HSE06 on r2SCAN geometries run on amorphous In-Ga-Zn oxide (In:Ga:Zn = 10:1:1), In atom (bonded to 5 O at 2.03 to 2.32 Å), defect-free, quenched sample 5 (remark: such values missed their lab check, which had only other elements; a learned potential made the glass) finished: quadrupole coupling C_Q of ¹¹⁵In = 332 MHz
HSE06 on r2SCAN geometries run on amorphous InZnO_x (In/Zn = 5/1), In atom (bonded to 6 O; to 5 O without the defect; 3.25 Å from the defect) at interstitial H (charge -1; as a hydroxyl; nearest metals Zn at 2.4 Å, In at 2.6 Å, In at 2.9 Å, In at 3.0 Å and In at 3.0 Å) (remark: such values missed their lab check, which had only other elements; a learned potential made the glass; the structure isn't a minimum in HSE06; it may ionize in a larger cell; metals trap two of the electrons, and in HSE06 such forms are almost never as stable as charge +1; includes a lasting rearrangement of the glass) finished: quadrupole coupling C_Q of ¹¹⁵In = 183 MHz
HSE06 on r2SCAN geometries run on amorphous indium gallium zinc oxide with an atomic ratio of In:Ga:Zn = 3:1:1, In atom (bonded to 5 O at 2.12 to 2.22 Å), defect-free, melt-quenched sample 5 (remark: such values missed their lab check, which had only other elements; a learned potential made the glass) finished: quadrupole coupling C_Q of ¹¹⁵In = -209 MHz
r2SCAN run on amorphous In-Ga-Zn oxide (In:Ga:Zn = 3:2:1), In atom (bonded to 5 O at 2.07 to 2.19 Å) (the lower in coupling of 2 such), defect-free, quenched sample 6 (remark: such values missed their lab check, which had only other elements; a learned potential made the glass) finished: quadrupole coupling C_Q of ¹¹⁵In = -90 MHz, field-gradient asymmetry η = 0.75
HSE06 on r2SCAN geometries run on amorphous In2O3, In atom (bonded to 6 O at 2.12 to 2.31 Å) (the higher in coupling of 2 such), defect-free, quenched sample 6 (remark: such values missed their lab check, which had only other elements; a learned potential made the glass) finished: quadrupole coupling C_Q of ¹¹⁵In = 166 MHz
LAK on r2SCAN geometries run on amorphous In-Ga-Zn oxide (In:Ga:Zn = 2:3:1), In atom (bonded to 6 O; 3.09 Å from the defect) at interstitial H (charge -1; as H on metal; nearest metals In at 1.9 Å, In at 2.0 Å, Ga at 2.7 Å, In at 3.1 Å and Zn at 3.2 Å) (remark: such values missed their lab check, which had only other elements; a learned potential made the glass; usually not the lowest form at this charge; includes a lasting rearrangement of the glass) finished: quadrupole coupling C_Q of ¹¹⁵In = -92 MHz
HSE06 on r2SCAN geometries run on amorphous indium gallium zinc oxide with an atomic ratio of In:Ga:Zn = 2:1:2, In atom (bonded to 4 O and 1 H; to 4 O without the defect; 1.94 Å from the defect) at an O vacancy holding one H (charge +1; as H on metal; the missing O was bonded to 2 In and 1 Ga; nearest metals In at 2.0 Å, Ga at 2.0 Å, In at 2.1 Å, Ga at 3.2 Å and Zn at 3.6 Å) (remark: such values missed their lab check, which had only other elements; a learned potential made the glass; includes a lasting rearrangement of the glass) finished: quadrupole coupling C_Q of ¹¹⁵In = 288 MHz
HSE06 on r2SCAN geometries run on amorphous InGaO_x (In/Ga = 2/1), In atom (bonded to 6 O; 3.56 Å from the defect) at an O vacancy holding one H (charge -1; as H on metal; the missing O was bonded to 1 In and 2 Ga; nearest metals In at 1.7 Å, Ga at 1.9 Å, Ga at 2.4 Å, In at 3.2 Å and Ga at 3.4 Å) (remark: such values missed their lab check, which had only other elements; a learned potential made the glass; it may ionize in a larger cell; metals trap two of the electrons, and in HSE06 such forms are almost never as stable as charge +1) finished: quadrupole coupling C_Q of ¹¹⁵In = 152 MHz
r2SCAN run on amorphous In-Ga oxide (In:Ga = 3:1), In atom (bonded to 5 O; to 4 O without the defect; 3.80 Å from the defect) at an O vacancy (charge 0; the missing O was bonded to 2 In and 2 Ga; nearest metals Ga at 1.7 Å, In at 2.3 Å, Ga at 2.4 Å, In at 2.5 Å and Ga at 3.5 Å) (remark: such values missed their lab check, which had only other elements; a learned potential made the glass; the structure isn't a minimum in HSE06; it may ionize in a larger cell) finished: quadrupole coupling C_Q of ¹¹⁵In = -162 MHz, field-gradient asymmetry η = 0.28
LAK on r2SCAN geometries run on amorphous In-Ga oxide (In:Ga = 1:2), In atom (bonded to 5 O; 2.89 Å from the defect) at an O vacancy holding one H (charge -1; as H on metal; the missing O was bonded to 1 In and 2 Ga; nearest metals Ga at 1.7 Å, Ga at 1.9 Å, In at 2.2 Å, In at 3.2 Å and Ga at 3.5 Å) (remark: such values missed their lab check, which had only other elements; a learned potential made the glass; the structure isn't a minimum in HSE06; metals trap two of the electrons, and in HSE06 such forms are almost never as stable as charge +1) finished: quadrupole coupling C_Q of ¹¹⁵In = -158 MHz
r2SCAN run on amorphous InGaO_x (In/Ga = 1/5), In atom (bonded to 5 O; to 6 O without the defect; 3.14 Å from the defect) at an O vacancy holding two H (charge 0; as two H on metals; the missing O was bonded to 3 Ga; nearest metals Ga at 1.9 Å, Ga at 1.9 Å, Ga at 2.1 Å, Ga at 3.1 Å and Ga at 3.6 Å) (remark: such values missed their lab check, which had only other elements; a learned potential made the glass) finished: quadrupole coupling C_Q of ¹¹⁵In = -279 MHz, field-gradient asymmetry η = 0.50
LAK on r2SCAN geometries run on amorphous indium gallium zinc oxide with an atomic ratio of In:Ga:Zn = 5:1:6, In atom (with a share of the trapped electrons; neighbours O at 2.10, 2.14 and 2.22 Å; nearest metal In at 2.98 Å; 3.08 Å from the defect) at interstitial H (charge -1; as a hydroxyl; nearest metals In at 2.6 Å, In at 2.6 Å, In at 2.6 Å, Ga at 2.7 Å and Zn at 2.9 Å) (remark: such values missed their lab check, which had only other elements; a learned potential made the glass; it may ionize in a larger cell; metals trap two of the electrons, and in HSE06 such forms are almost never as stable as charge +1; includes a lasting rearrangement of the glass; the sign means little, as η is near 1) finished: quadrupole coupling C_Q of ¹¹⁵In = 234 MHz, field-gradient asymmetry η = 0.93
HSE06 on r2SCAN geometries run on amorphous In-Ga oxide (In:Ga = 1:1), In atom (bonded to 5 O at 2.02 to 2.54 Å), defect-free, quenched sample 5 (remark: such values missed their lab check, which had only other elements; a learned potential made the glass) finished: quadrupole coupling C_Q of ¹¹⁵In = -309 MHz
r2SCAN run on amorphous indium gallium zinc oxide with an atomic ratio of In:Ga:Zn = 4:1:1, In atom (bonded to 6 O at 2.05 to 2.53 Å), defect-free, melt-quenched sample 5 (remark: such values missed their lab check, which had only other elements; a learned potential made the glass) finished: quadrupole coupling C_Q of ¹¹⁵In = 231 MHz, field-gradient asymmetry η = 0.81
r2SCAN run on amorphous InZnO_x (In/Zn = 2/1), In atom (bonded to 6 O; 3.79 Å from the defect) at an O vacancy (charge 0; the missing O was bonded to 3 In; nearest metals In at 1.7 Å, In at 2.1 Å, In at 3.4 Å, In at 3.6 Å and In at 3.8 Å) (remark: such values missed their lab check, which had only other elements; a learned potential made the glass; it may ionize in a larger cell; the sign means little, as η is near 1) finished: quadrupole coupling C_Q of ¹¹⁵In = -122 MHz, field-gradient asymmetry η = 0.95
HSE06 on r2SCAN geometries run on amorphous indium gallium zinc oxide with an atomic ratio of In:Ga:Zn = 2:1:3, In atom (bonded to 6 O at 2.10 to 2.25 Å), defect-free, melt-quenched sample 5 (remark: such values missed their lab check, which had only other elements; a learned potential made the glass) finished: quadrupole coupling C_Q of ¹¹⁵In = 128 MHz